First-principles data

- the reaction Ti(N(CH3)2)4* + H* → Ti(N(CH3)2)3* + HN(CH3)2* on Si/Ti-terminated C54-TiSi2(131) (axes a < b < c): harmonic transition-state theory on optB88-vdW//rev-vdW-DF2 (remark: the same calculation in rev-vdW-DF2 missed its lab check on barriers; only an estimate, as no saddle converged) log10 of the forward rate constant in s⁻¹ (200 °C, per site at unit coverages) 6.5, log10 of the forward rate constant in s⁻¹ (300 °C, per site at unit coverages) 8.0, log10 of the forward rate constant in s⁻¹ (400 °C, per site at unit coverages) 9.0, log10 of the backward rate constant in s⁻¹ (300 °C, per site at unit coverages) -9.4
- reaction Ru(dmpd)2* → Ru(CH3C(CH2)CHC(CH2)CH2)(dmpd)* + H* on Ru(10-15) precovered with 1.2 dmpd per nm², 1.69 nm² cell, dmpd: 2,4-dimethylpentadienyl: harmonic transition-state theory on RPBE//rev-vdW-DF2 (remark: an adsorbed state may be short-lived; may be too fast, as any rise to the separated fragments isn't counted; the reactant is unbound in this method, so this means little) log10 of the forward rate constant in s⁻¹ (200 °C) 9.3, log10 of the forward rate constant in s⁻¹ (300 °C) 9.8, log10 of the forward rate constant in s⁻¹ (400 °C) 10.3
- the reaction Rh(acac)(CO)2* → Rh(CO)2* + acac* on Rh(211) precovered with 11.2 H per nm², 1.78 nm² cell, acac: acetylacetonate: harmonic transition-state theory on RPBE//rev-vdW-DF2 (remark: may be too fast, as any rise to the separated fragments isn't counted) log10 of the forward rate constant in s⁻¹ (200 °C) 8.6, log10 of the forward rate constant in s⁻¹ (300 °C) 9.3, log10 of the forward rate constant in s⁻¹ (400 °C) 9.8, log10 of the reaction probability per collision from the gas (300 °C, if the layer doesn't block it) -6.3
- reaction Co(iPr-dad)2* → Co(CH3CH(CH3)NCHCNCH(CH3)CH3)(iPr-dad)* + H* on Si-terminated CoSi2(111) precovered with 5.4 Cl per nm², 1.49 nm² cell, iPr-dad: 1,4-diisopropyl-1,4-diazabutadiene: harmonic transition-state theory on rev-vdW-DF2 (remark: this method missed its lab check on clean surfaces' barriers; the barrier may be too high, as the path starts above the reactants' lowest state; may be too fast, as any rise to the separated fragments isn't counted) log10 of the forward rate constant in s⁻¹ (200 °C) 4.5, log10 of the forward rate constant in s⁻¹ (300 °C) 6.1, log10 of the forward rate constant in s⁻¹ (400 °C) 7.2
- surface reaction SiH2Cl2_ad → SiHCl2_ad + H_ad on Si-terminated WSi2(112) (tetragonal phase) in the presence of 14.5 coadsorbed F per nm², 1.24 nm² surface supercell: harmonic transition-state theory on r2SCAN+rVV10//rev-vdW-DF2 (remark: the same calculation in rev-vdW-DF2 missed its lab check on clean surfaces' barriers; the surface itself rearranges; the layer rearranges into a lower form than its reference; the layer has a lower arrangement that the search missed; counts from the reactant's rearranged layer; may include a further rebuilding of the surface) log10 of the forward rate constant in s⁻¹ (200 °C) 1.7, log10 of the forward rate constant in s⁻¹ (300 °C) 3.5, log10 of the forward rate constant in s⁻¹ (400 °C) 4.7
- reaction MoH2Cp2* → MoH2(cyclo[CCHCHCHCH])(Cp)* + H* on Si-terminated tetragonal MoSi2(112) precovered with 7.3 H per nm², 1.65 nm² surface supercell: harmonic transition-state theory on RPBE//rev-vdW-DF2 (remark: the surface itself rearranges; may be too fast, as any rise to the separated fragments isn't counted) log10 of the forward rate constant in s⁻¹ (200 °C) -2.3, log10 of the forward rate constant in s⁻¹ (300 °C) 0.2, log10 of the forward rate constant in s⁻¹ (400 °C) 2.0
- reaction Ir(C2H4)2(acac)* → Ir(CH3C(O)CC(CH3)O)(C2H4)2* + H* on Ir(111) precovered with 15.5 Zn per nm², 1.61 nm² cell, acac: acetylacetonate: harmonic transition-state theory on r2SCAN+rVV10//rev-vdW-DF2 (remark: the same calculation in rev-vdW-DF2 missed its lab check on clean surfaces' barriers; the barrier may be far too high, as the path may not begin at the reactant's lowest pose; may be too fast, as any rise to the separated fragments isn't counted) log10 of the forward rate constant in s⁻¹ (200 °C) 0.7, log10 of the forward rate constant in s⁻¹ (300 °C) 2.7, log10 of the forward rate constant in s⁻¹ (400 °C) 4.1, log10 of the reaction probability per collision from the gas (300 °C) -6.9
- the reaction MoO2(acac)2* → MoO2(CH3C(O)CC(CH3)O)(acac)* + H* on Mo(110) precovered with 9.1 CO per nm², 1.75 nm² cell, acac: acetylacetonate: harmonic transition-state theory on r2SCAN+rVV10//rev-vdW-DF2 (remark: the same calculation in rev-vdW-DF2 missed its lab check on clean surfaces' barriers; may be too fast, as any rise to the separated fragments isn't counted) log10 of the forward rate constant in s⁻¹ (200 °C) 5.6, log10 of the forward rate constant in s⁻¹ (300 °C) 6.8, log10 of the forward rate constant in s⁻¹ (400 °C) 7.7, log10 of the reaction probability per collision from the gas (300 °C, if the layer doesn't block it) 0.0